rev-vdW-DF2 predicts that Ti(CH3)2Cp2 adsorbed on Si-terminated C49-TiSi2(021) (axes a < c < b) has a shortest bond from adsorbate C to surface Si of 1.93 Å, a shortest bond from adsorbate C to surface Ti of 2.67 Å, a shortest bond from adsorbate H to surface Ti of 2.13 Å, a longest Ti-C bond length within the adsorbate of 2.61 Å and a longest C-C bond length within the adsorbate of 1.43 Å.

rev-vdW-DF2 predicts that adsorbed cyclo[CH2CH2CH2CH2CH] on the Si-terminated TaSi2(10-12) surface has a shortest bond from adsorbate C to surface Si of 1.94 Å, a shortest bond from adsorbate C to surface Ta of 2.71 Å, a shortest bond from adsorbate H to surface Ta of 2.09 Å, a C-H bond length within the adsorbate of 1.15 Å and a longest C-C bond length within the adsorbate of 1.57 Å.

rev-vdW-DF2 predicts that CH2CHC adsorbed on Si-terminated hexagonal MoSi2(10-11) has a shortest bond from adsorbate C to surface Si of 1.92 Å, a shortest bond from adsorbate C to surface Mo of 2.24 Å, a longest C-C bond length within the adsorbate of 1.48 Å and a C-H bond length within the adsorbate of 1.10 Å.

rev-vdW-DF2 predicts that CH2OH adsorbed on Si-terminated NiSi2(111) has a shortest bond from adsorbate C to surface Si of 1.93 Å, a longest C-H bond length within the adsorbate of 1.11 Å, a C-O bond length within the adsorbate of 1.42 Å and a O-H bond length within the adsorbate of 0.98 Å.

rev-vdW-DF2 gives adsorbed C2H2 on the silicon-terminated (210) surface of TiSi (indexed with b < c < a) a shortest bond from adsorbate C to surface Si of 1.92 Å, a shortest bond from adsorbate C to surface Ti of 2.20 Å, a C-H bond length within the adsorbate of 1.10 Å and a C-C bond length within the adsorbate of 1.42 Å.

rev-vdW-DF2 predicts that Si-terminated PtSi(011) slab (axes b < a < c) carrying adsorbed CH (remark: the surface itself rearranges) has a shortest bond from adsorbate C to surface Si of 1.85 Å, a shortest bond from adsorbate C to surface Pt of 2.31 Å and a C-H bond length within the adsorbate of 1.10 Å.

rev-vdW-DF2 gives CH3NC(CH2)NCH3 on the Si-terminated (111) surface of CoSi2 precovered with 5.4 Cl/nm² (1.12 nm² of surface per periodic cell) (remark: the surface itself rearranges; the layer has a lower arrangement that the search missed) a shortest bond from adsorbate C to surface Si of 1.89 Å, a shortest bond from adsorbate C to surface Co of 2.13 Å, a shortest bond from adsorbate N to surface Si of 1.72 Å, a C-C bond length within the adsorbate of 1.55 Å and a C-N bond length within the adsorbate of 1.46 Å.

rev-vdW-DF2 gives CHCHC on Co/Si-terminated CoSi(100) in the presence of preadsorbed silicon (16.2 × 10¹⁴ atoms/cm²) (1.17 nm² of surface per periodic cell) (remark: the surface itself rearranges; the layer rearranges into a lower form than its reference; the layer is metastable) a shortest bond from adsorbate C to surface Si of 1.86 Å, a longest C-C bond length within the adsorbate of 1.47 Å and a C-H bond length within the adsorbate of 1.10 Å.

rev-vdW-DF2 predicts that cyclo[C(CH2CH3)CH2CH2CH2CH2] adsorbed on Ru/Si-terminated CsCl-type RuSi(110) has a shortest bond from adsorbate C to surface Si of 1.99 Å and a longest C-C bond length within the adsorbate of 1.56 Å.

rev-vdW-DF2 predicts that CH3NCH adsorbed on the NiSi (010) facet terminated by nickel and silicon (b axis shortest, c axis longest) has a shortest bond from adsorbate C to surface Si of 1.89 Å, a shortest bond from adsorbate N to surface Si of 1.87 Å, a C-H bond length within the adsorbate of 1.10 Å and a longest C-N bond length within the adsorbate of 1.46 Å.

rev-vdW-DF2 gives CH3CHCHC adsorbed on Si-terminated ZrSi2(021) (axes c < a < b) a shortest bond from adsorbate C to surface Si of 1.87 Å, a shortest bond from adsorbate C to surface Zr of 2.34 Å, a longest C-C bond length within the adsorbate of 1.53 Å and a longest C-H bond length within the adsorbate of 1.11 Å.

rev-vdW-DF2 gives cyclo[C(CH2CH3)CH2CH2CHCH] adsorbed on Si-terminated IrSi(011) (axes b < a < c) a shortest bond from adsorbate C to surface Si of 1.91 Å, a shortest bond from adsorbate C to surface Ir of 2.22 Å and a longest C-C bond length within the adsorbate of 1.57 Å.